Calculated properties

r²SCAN predicts that trigonal Ru₂LiCl₆ (space group P-31m) has a ΔE_f of -0.98 eV/atom.

r2SCAN+rVV10 predicts that trigonal WV₂O₆ (space group P-31m) has a ΔE_f of -2.57 eV/atom.

r²SCAN predicts that triclinic U₅N₄F (space group P-1) has a ΔE_f of -1.60 eV/atom.

r2SCAN+U gives Na5Mn4O10 (space group P1) a ΔE_f of -1.90 eV/atom.

r²SCAN predicts that rhombohedral SnInLiF₆ (space group R3) has a ΔE_f of -2.69 eV/atom.

r²SCAN gives Ba3Fe8Ge3As5 (space group Amm2) a ΔE_f of -0.38 eV/atom.

r2SCAN+U gives triclinic MnAs₂O₇ (space group P-1) a ΔE_f of -1.47 eV/atom.

GGA-PBEsol predicts that tetragonal Al₄Fe₅Mn (space group P4/m) has a ΔE_f of -0.26 eV/atom.